A neutral O vacancy (V_O) (site 2 of 2) in IrAl₂O₆ (P4₂/mnm, tetragonal) (36-atom host supercell) was studied in rMS-RPBEl, where its N(E) within ~0.4 eV of E_F equals 0.440 states/eV per atom.
Within r²SCAN+rVV10, In₅NAs₄ (Imm2, orthorhombic) is found to have a N(E) within ~0.4 eV of E_F of 0.039 states/eV per atom.